Computed values

r²SCAN on r²SCAN+rVV10 geometries predicts that the reaction Na-O + NH3 → Na-NH2 + H-O of one molecule with one Na-O bond in amorphous Na2Si2O5 (at one 2.33 Å bond picked as typical, with the attacked Na bonded to 5 O, and the leaving O to 1 Si and 3 Na at angles of 94°, 101° and 113° to the bond) (remark: barely checked against measurements; a learned potential made the glass; other bonds change too; probably about 0.2 eV too low, to judge by coupled cluster on molecules; the search is unsure in glasses with a metal; the attacked bond doesn't fully break) has a transition-state energy relative to the gas-phase molecule and pristine glass of 2.04 eV and an E_a (from the molecule's lowest state next to the bond) of 2.17 eV.
DD-r²SCAN predicts that a nearest-neighbor Hf_Al–Hf_Al pair in theta-alumina (in its lowest form at each charge) (remark: the pair may not be bound; not checked against measurements) has a min eig(P_ij), elastic dipole tensor, q = +2, E_F − E_VBM = 0 (positive for expansion) of 25.5 eV, a median eigenvalue of P_ij for q = +2 and E_F = E_v (positive = lattice expansion) of 29.4 eV and a largest principal value of the elastic dipole tensor in charge state +2 with the Fermi level at the VBM (positive for lattice expansion) of 35.3 eV.
B3LYP-D4/C-PCM predicts that the aqueous cleavage of the Ga-O bond of Ga(OH)2(H2O)-OIn(OH)2(H2O) (a cluster model of an oxide of In, Ga, Zn or Sn, such as IGZO or ITO) by HF with H3O⁺ (3 further explicit waters, etchant at 1 mol/L, its parts already together, a path on which the metal first binds the new group) (remark: this method missed its lab check; the metal has fewer neighbors than in many solids, so may react far more easily than its film; the metal may hold too few waters; ωB97M-V's barriers on metals are below measured ones; forms with a further bridge, which can be much lower, were left out) has a Gibbs free energy rise ΔG (25 °C, between the two barrier-defining points of ωB97M-V) of 38.6 kJ/mol.
r²SCAN on r²SCAN+rVV10 geometries gives 2H-WSe₂ (P63/mmc) with a substitutional Cl_Se density of 6.7×10²⁰ cm⁻³ (2.08% of the Se sublattice) (bulk layered crystal, periodic array of neutral dopants, at the undoped r2SCAN+rVV10 lattice, no spin-orbit coupling) (remark: the same calculation in HSE06 missed its lab check; the sampled k-points may miss some valleys) an optical effective mass of the undoped host with the same number of electrons added in a jellium background of 0.571 m₀ and an unscreened plasma frequency of the undoped host with the same number of electrons in a jellium background of 1.27 eV.
DFT-HSE06 gives Ru on Sb's site in stibnite Sb2S3 in Pnma (on the 4c site with 5 S neighbours at a mean 2.70 Å) (remark: this charge state isn't settled) a d_NN(Ru–S) at q = +2 of 2.15 Å, a distance of the Ru atom from the lattice site, charge +2 of 0.51 Å, a d_NN(Ru–S) at q = +1 of 2.20 Å, a distance of the Ru atom from the lattice site, charge +1 of 0.40 Å, a d_NN(Ru–S) at q = 0 of 2.26 Å and a distance of the Ru atom from the lattice site, charge 0 of 0.32 Å.
PBEsol on r²SCAN geometries gives Si migration by the vacancy mechanism in Ru2Al3 in I4/mmm (on Al's site, paired with a vacancy of Al) (remark: the same calculation in r2SCAN missed its lab check) a Q at fixed vacancy concentration of 1.14 eV.
r²SCAN+rVV10 predicts that the band of the skeletal bend at La bonded to eight O (mixed with the Hf-O stretch of OH bonded to Hf and two La; bend of OH bonded to three La; one mode per cell) at the reacting site after the step O-H* + HfCl4 → O-HfCl3* + HCl on (0001)-oriented hexagonal La₂O₃ with a hydroxylated surface (OH coverage: 10.0 nm⁻²) (1.2 nm² cell) (remark: not checked against measurements; one of several forms of this termination; the product may have lower forms) has an integrated IR absorption intensity per cell, polarised along the surface normal of 0.7 km/mol.
DFT-r2SCAN gives an O atom (bonded to 1 In and 3 Ga; 2.41 Å from the defect) at interstitial H (charge -1; as H on metal; nearest metals Ga at 1.6 Å, Ga at 1.6 Å, Ga at 2.5 Å, Ga at 3.1 Å and Ga at 3.3 Å) in amorphous phase of In-Ga-Zn-O with 1:4:1 cation stoichiometry (remark: not checked against measurements; a learned potential made the glass; usually not the lowest form at this charge; includes a lasting rearrangement of the glass; without the cell's charged background, about 0.2 eV higher per unit of positive charge; with the core hole its sign may differ) an initial-state O 1s binding energy relative to the average for oxygen in the defect-free film of 0.48 eV and an initial-state chemical shift of the O 1s XPS binding energy from the same atom's defect-free value of -0.08 eV.